crystal & functional & remark & ΔH_diss(298 K) of the bond [kJ/mol] & ΔS_rxn at 298 K and 1 bar [J/(mol K)] \\
\hline
the gas-phase reaction WO2(OiPr)2 → WO2(OiPr) + OiPr & PBE0-D3(BJ) & not checked against measurements & 443.4 & 203 \\